DFT results

Formula, Space group, System, Functional, Remark, Result
GeO₇Y₃, C222₁, -, HSE06, -, computed bandgap energy 1.6 eV
CrVO4-type titanium(III) orthophosphate, -, -, r2SCAN+U, -, elastic stiffness constant C11 283 GPa; elastic stiffness constant C12 87.9 GPa; elastic stiffness constant C13 100 GPa; elastic stiffness constant C22 161 GPa; elastic stiffness constant C23 52.2 GPa; elastic stiffness constant C33 124 GPa
PSr₃, R3̄m, -, r2SCAN+rVV10, -, nearest-neighbour Sr–P distance 3.00 Å; distance between nearest strontium atoms 4.04 Å
Ca3Y2ScTe6, C2/m, -, r2SCAN+rVV10, -, density of electronic states at εF 0.46 per eV per atom
CuSrZn₃, Cmcm, -, r2SCAN, -, bare conduction-electron plasma energy Ep 5.20 eV; smallest principal value of unscreened ħω_p 4.56 eV; lowest plasmon energy 11.03 eV; plasmonic quality factor −ε1/ε2 at 633 nm 1.1; solar absorptivity of the opaque material 25 %; luminous transmittance of a 10 nm thick film 28 %
AgGe₂LaS₆, C2/c, -, r2SCAN shifted to the HSE06 gap, -, "computed E_onset − Eg 0.18 eV; direct absorption onset at α = 10 μm⁻¹ 3.00 eV; linear absorption coefficient (direct transitions, 589 nm) 0.00 per μm; photovoltaic efficiency limit of a 0.5 μm film from direct optical transitions 8.4 %"
Sr2NiPd4Ga3, P-4m2, -, r2SCAN, -, bare conduction-electron plasma energy Ep 3.71 eV; smallest principal value of unscreened ħω_p 2.41 eV; lowest plasmon energy 11.50 eV; plasmonic quality factor −ε1/ε2 at 633 nm 0.74; solar absorptivity of the opaque material 35 %; luminous transmittance of a 10 nm thick film 34 %
ScZn₃Zr₁₂, P4/mmm, -, r2SCAN, "metallic, and in good metals electrons carry most of the heat", "Pugh's ratio B/G 2.08; longitudinal sound velocity vL 4.81 km/s; vt 2.60 km/s; average acoustic velocity 2.91 km/s; ΘD 312 K; κL,min 0.73 W/(m·K)"
Ca₂NSbZn, P4/mmm, -, r2SCAN, -, computed bandgap energy 0.0 eV
GaNpO₆Y, P3̄1c, -, r2SCAN shifted to the HSE06 gap, -, "direct absorption onset at α = 1 μm⁻¹ 3.83 eV; computed E_onset − Eg 0.05 eV; direct absorption onset at α = 10 μm⁻¹ 4.67 eV; linear absorption coefficient (direct transitions, 589 nm) 0.00 per μm; photovoltaic efficiency limit of a 0.5 μm film from direct optical transitions 0.2 %"
IrRh, P4/mmm, -, r2SCAN, -, occupation n_4d per Rh atom 8.1; occupied Rh 4d band center relative to the Fermi level -3.43 eV; occupation n_5d per Ir atom 7.8; occupied Ir 5d band center relative to the Fermi level -3.70 eV
AuBiPt, F4̄3m, Au-197 Moessbauer spectrometry, r2SCAN, -, Au Mössbauer ΔEQ 0.00 mm/s